First-principles data

clean Mo(110) surface, surface Mo atom (bonded to H and 10 Mo; level with the adsorbate-free surface's top heavy atom; one of 2 alike) beside the adsorbed product of the step Me* → CH2* + H* (earlier: Me is adsorbed alone), coverage 0.89 per nm² by r2SCAN+rVV10 (remark: the product may have lower forms) => bonded Mo–H distance 1.92 Å, shortest Mo–Mo bond 2.65 Å, largest bonded Mo–Mo distance 3.15 Å